Simulation summary

According to HSE06, As on S's site in 2H-MoS2 [P63/mmc] (with the pure elements as reservoirs) (remark: not checked against measurements) has a defect formation energy E^f for a mid-gap Fermi level of 1.27 eV, a preferred defect charge q with the electron chemical potential at mid-gap of -1 e, a formation energy (charge 0, Fermi level at VBM) of 1.89 eV and a formation energy (charge -1, Fermi level at VBM) of 1.99 eV.
According to r2SCAN, Ni at the Cu(111)/β-Si3N4(0001) coincidence interface (most stable interstitial site, one solute atom per 0.50 nm², matched at 9:1 surface cells, rotated by 0°, Si3N4 strained by -0.3% and -0.3%) (remark: not checked against measurements; an idealized interface, with no sites tried inside the Si3N4) has an E_seg vs. substitutional solute in bulk Cu (E_seg < 0: segregation favored) of 0.37 eV.
According to rev-vdW-DF2 on r2SCAN+rVV10 geometries, one Ta atom on free-standing monolayer 1H-MoTe2 with two Te vacancies, one in each face and as close as they can be (remark: not checked against measurements; leaving the opening costs more) has an energy barrier for passing through the monolayer from the landing site of 0.95 eV.
According to r2SCAN+rVV10, the reaction N(surface) + 3 HF(g) → 3 F(surface) + NH3(g) on β-Si3N4(0001) (initially 6.0 F/nm² + 6.0 NH/nm²) after 2.0 (N → 3 F) exchanges per nm² (1.50 nm² cell) (remark: not checked against measurements; a rebuilt layer, which a real surface needn't reach) has a cumulative average reaction energy up to this coverage, starting from zero of -2.67 eV and an avg. reaction energy, initial coverage 1.3 nm⁻², final coverage as stated of -3.13 eV.
According to PBEsol, a 4-atom Ir cluster on bare W-terminated WC(0001) (lowest form found, unreacted with the surface) (remark: the same calculation in r2SCAN+rVV10 missed its lab check; a larger cell may hold a lower, longer shape) has an energy gain per atom on clustering of isolated adatoms (positive if clustering is favourable) of 0.25 eV, a dissociation energy for loss of one atom as an isolated adatom of 0.37 eV, an energy per atom above the bulk-metal reference of 0.02 eV, a cluster binding energy per atom with respect to atoms in vacuum (> 0 if bound) of 8.36 eV and a fragmentation energy, N → 2 + 2 atoms, both fragments adsorbed of 0.92 eV.
According to scalar-relativistic CCSD(T), the isolated neutral Ti–La diatomic system (lowest electronic state found, relative to the separate atoms) (remark: not checked against measurements) has an E_int at R = 0.4 Å of 3741.7 eV, an E_int at R = 0.45 Å of 2715.2 eV, an E_int at R = 0.5 Å of 1969.5 eV, an E_int at R = 0.6 Å of 1068.2 eV, an E_int at R = 0.7 Å of 626.9 eV and an E_int at R = 0.8 Å of 394.6 eV.
At the PBE0-D3(BJ)//ωB97X-D3(BJ) level, gaseous Ru(EtCp) (name: (ethylcyclopentadienyl)ruthenium) shows an electronic energy difference E(quartet) − E(doublet) of 0.32 eV.
At the LAK on r2SCAN geometries level, an O atom (bonded to 1 Ga and 2 Zn; 3.14 Å from the defect) at an O vacancy (charge +2; the missing O was bonded to 1 In, 1 Ga and 1 Zn; nearest metals Zn at 2.4 Å, In at 2.5 Å, Ga at 2.8 Å, Zn at 3.1 Å and Zn at 3.3 Å) in amorphous In-Ga-Zn-O (In:Ga:Zn = 1:3:2) (remark: such values missed their lab check; a learned potential made the glass; the sign means little, as η is near 1) shows a NQCC C_Q for ¹⁷O of -4.01 MHz.
According to transition-state theory on RPBE, one adsorbed Pt atom on an Ni(110) substrate (remark: the same calculation in r2SCAN+rVV10 missed its lab check on barriers) has a per-path rate constant for hopping in the direction with the second-lowest barrier at 25 °C of 9.3e-14 s⁻¹, a per-path rate constant for hopping in the direction with the second-lowest barrier at 100 °C of 1.1e-08 s⁻¹, a per-path rate constant for hopping in the direction with the second-lowest barrier at 250 °C of 0.0071 s⁻¹ and a per-path rate constant for hopping in the direction with the second-lowest barrier at 400 °C of 12 s⁻¹.
At the rev-vdW-DF2//r2SCAN+rVV10 level, atomic O adsorbed on bare β-Ga2O3(010) (coverage 0.73 per nm²) (remark: not checked against measurements; its spin isn't that in which it was relaxed; the gap nearly closes, so it's sensitive to the cell and method; the surface is metastable, as it has a lower form) shows an adsorption energy, negative when adsorption is favourable of -3.11 eV and an adsorption energy E_ads, with ½ E(O2) as the adsorbate reference of -0.03 eV.
According to ωB97M-V//PBE0-D3(BJ), the gas-phase reaction GeF4(NMe3) → GeF4 + NMe3 (remark: not checked against measurements) has a ΔH_diss(298 K) of the bond of 94.1 kJ/mol, a free energy change ΔG for the reaction at 298 K, 1 bar of 43 kJ/mol, a free energy change ΔG for the reaction at 500 K, 1 bar of 9 kJ/mol and a free energy change ΔG for the reaction at 700 K, 1 bar of -25 kJ/mol.
At the r2SCAN + transition-state theory with r2SCAN vibrations level, the point defect v(Al) in CaAl2 [Fd-3m] (remark: this method missed its lab check on diffusion in compounds) shows a log₁₀ of the defect's own diffusivity (cm²/s, not multiplied by defect concentration) at 300 °C of -9.5.
According to PBEsol on r2SCAN+rVV10 geometries, a shorted capacitor of tetragonal (P4mm) PbTiO3 (001) between Ir-ended IrAl(001) electrodes (16 cation planes thick, ending in TiO2 below and PbO above, CsCl-type IrAl strained to fit the film, abrupt single-domain model, polarized away from the top interface) (remark: not checked against measurements; the electrode is strained by up to 8.3%; carriers spilled into the film in r2SCAN+rVV10, so barriers and fields reflect a pinned band edge, not the interface) has an out-of-plane electric field E_film (negative if opposed to the polarization P) of -2.6 MV/cm.
At the HSE06 on r2SCAN geometries level, an O atom (bonded to 3 In and 1 Ga at 1.99 to 2.24 Å) in amorphous In-Ga-Zn-O (In:Ga:Zn = 3:1:1) (defect-free, quenched sample 4) (remark: such values missed their lab check; a learned potential made the glass) shows a NQCC C_Q for ¹⁷O of -1.49 MHz.
At the r2SCAN + dilute-defect thermodynamics with r2SCAN vibrations level, the point defect v(Pd) in Al3Pd2 [P-3m1] (remark: this method missed its lab check on diffusion in compounds) shows a base-10 logarithm of the equilibrium number of defects per lattice site at 400 °C in the stoichiometric compound of -8.0, a log₁₀ of the thermal-equilibrium defect concentration per lattice site at 400 °C for an 0.2 at.% Al excess of -7.0 and a log₁₀ of the thermal-equilibrium defect concentration per lattice site at 400 °C for an 0.2 at.% Pd excess of -9.4.
At the one-shot HSE06 on r2SCAN+rVV10 orbitals and geometries level, a free-standing (111) film of 5 cation layers cut from polar orthorhombic (Pca21) ZrO2 (polar axis c, with 4 HF taken up on each face per 46 Å² cell) (remark: not checked against measurements; some molecules are loosely bound and turn easily; sensitive to the arrangement of H; the k-mesh can miss a band edge) shows a χ (bulk CBM, P⁺ surface) of 1.72 eV and an EA (bulk band edge, negative polar face) of 3.99 eV.
At the r2SCAN level, H_i in a-InGaZnO4 (charge +1, as a hydroxyl whose O is bonded to Zn at 1.96 Å, Zn at 2.14 Å, Ga at 2.30 Å, with the next O 1.7 Å from H) (remark: a learned potential made the glass; this method's wavenumbers just missed their lab check) shows a harmonic O–H stretch wavenumber of 3324 cm-1, an O–H bond length of 0.983 Å and a Bader charge on H of 0.61 e.
According to rev-vdW-DF2, surface-bound SiHF2 on silicon-terminated C54-TiSi2(111) has a total net Bader charge summed over the adsorbate atoms of -0.36 e, a ΔΦ upon adsorption (1 adsorbate per 1.36 nm²) of 0.54 eV and a top harmonic vibrational frequency of the adsorbed species of 2079 cm-1.
According to r2SCAN+rVV10, wurtzite Al0.75Sc0.25N containing 16.7 at.% gallium relative to total cations (stress-free, one quasi-random Al28Sc12Ga8N48 cell) has a longitudinal sound velocity v33^D of 8.83 km/s.
According to rev-vdW-DF2, AlBr2(ads) on Mo(110) (remark: this method missed its lab check; some starts fell apart, so it may be short-lived) has a formation energy relative to Al(s), HBr(g) and H2(g) of -3.92 eV.
According to scalar-relativistic Hartree-Fock, the isolated neutral Ga–Hf diatomic system (lowest electronic state found, relative to the separate atoms) (remark: not checked against measurements; lacks spin-orbit coupling, which matters here) has an E_int at R = 1.6 Å of 14.68 eV, an E_int at R = 1.8 Å of 7.030 eV, an E_int at R = 2 Å of 2.859 eV, an E_int at R = 2.2 Å of 0.784 eV and an E_int at R = 2.4 Å of -0.229 eV.
According to CCSD(T)//ωB97X-D3(BJ), the gas-phase dissociative electron attachment e⁻ + Zn(SMe)2 → Zn(SMe)⁻ + SMe (remark: not checked against measurements) has an Eth (thermochemical, 0 K) of 1.67 eV.
At the r2SCAN+rVV10 level, the reaction Y-O + H2O → Y-OH + H-O of one molecule with one Y-O bond in amorphous phase of Y2Si2O7 (at one 2.32 Å bond picked for a low transition state, with the attacked Y bonded to 8 O, and the leaving O to 1 Si and 2 Y at angles of 100° and 163° to the bond, at the transition state) (remark: a learned potential made the glass; other bonds change too; the attacked bond doesn't fully break) shows an imaginary frequency (rest of the glass fixed) of 345 cm-1, a d(Y–O) between the attacked and leaving atoms of 2.50 Å, an Y–O distance (attacked atom to the molecule's O) of 2.36 Å, an O–H distance (O from the molecule, H the transferred atom) of 1.22 Å and a d(O_leaving–H_transferred) of 1.21 Å.
At the ωB97M-V/C-PCM//B3LYP-D4 level, Si–O bond cleavage in SiH2(OSiH3)–OSiH3 (HSQ cluster model) by HF in aqueous solution (3 further explicit waters, etchant at 1 mol/L, associative path) (remark: this method missed its lab check) shows a ΔG‡ at 25 °C (maximum rise in G from the reactants or any prior minimum) of 63.1 kJ/mol and a log₁₀(k_TST/s⁻¹) per bond (25 °C, [etchant] = 1 M) of 1.7.
According to DD-PBE0 on r2SCAN geometries, an interstitial Ca atom in amorphous hydrogenated silicon carbonitride, a-SiCN:H, containing 39 at.% H (charge +2, Fermi level at mid-gap, mean over cells' lowest sites) (remark: not checked against measurements; the glass is a bond-switching model; the glass settled further in some cells) has an E_sol vs. isolated Ca atom of -1.84 eV.
According to rev-vdW-DF2, an ordered monolayer of the thiol C7H8S (R-SH → RS* + ½ H2, R = benzyl) on bare (111)-oriented gold surface (3.92 molecules per nm², 2 per cell) (remark: this kind of calculation missed its lab check; without the metal adatoms that real thiolates bind; without the herringbone reconstruction) has a SAM thickness (uncoated surface's top atom to molecules' top atom, H atoms excluded) of 6.4 Å.
At the r2SCAN+rVV10 level, NH3 adsorbed on AlN(0001), with OH on three in four of the top Al atoms and H2O on the rest (coverage 1.00 per nm², intact) (remark: not checked against measurements; the slab has an unscreened polarization field; the surface is metastable, as it has a lower form; at best metastable, as a reacted form is lower in r2SCAN+rVV10) shows an adsorption energy, negative when adsorption is favourable of -0.48 eV.
According to r2SCAN, the point defect Co(Cu) in Al2Cu [I4/mcm] has a Bader charge on Co of -3.44 e, a magnetic moment on the Co atom of 0.0 μB, an Ω_rel of -3.4 Å3, a shortest cobalt-copper distance of 2.44 Å and a shortest cobalt-aluminum distance of 2.47 Å.
At the BEEF-vdW on rescaled rev-vdW-DF2 geometries level, Br in place of one Ir atom 4.6 Å below the stepped Ir(211) surface (remark: the same calculation in rev-vdW-DF2 missed its lab check on pure metals) shows a Br_Ir defect formation energy with chemical potentials fixed by gas-phase HBr minus ½ H2 for Br and the elemental solid for Ir of 4.97 eV.
At the optB88-vdW//rev-vdW-DF2 level, the reaction IrCp(CO)2* → Ir(CO)2* + (Cp)* on Al/Ir-terminated IrAl(110) (remark: this method puts whole depositions too far uphill) shows a reaction energy E_rxn, non-interacting separate adsorbates of -0.17 eV.
At the HSE06+D3(BJ)//r2SCAN+rVV10 level, Ti_2 adsorbed on F-covered α-cristobalite SiO2(101) (4.9 F/nm²) (lowest form found, unreacted with the surface) (remark: the same calculation in r2SCAN+rVV10 missed its lab check; rests on an intact structure that is metastable against reacting with the surface; the flat form isn't level) shows an energy gain per atom on clustering of isolated adatoms (positive if clustering is favourable) of 1.24 eV, a dissociation energy for loss of one atom as an isolated adatom of 2.48 eV and a cluster binding energy per atom with respect to atoms in vacuum (> 0 if bound) of 1.61 eV.
According to PBE0-D3(BJ), gaseous GeCl2(thf) (thf: tetrahydrofuran) has a d_min(Ge-Cl), central atom to ligand of 2.224 Å, a longest germanium-chlorine distance from centre to ligand of 2.250 Å, a Ge-O bond length (central atom to ligand) of 2.157 Å, a central Ge atomic charge from intrinsic atomic orbitals of 0.58 e and a central-atom Ge charge from Bader charge analysis of 1.17 e.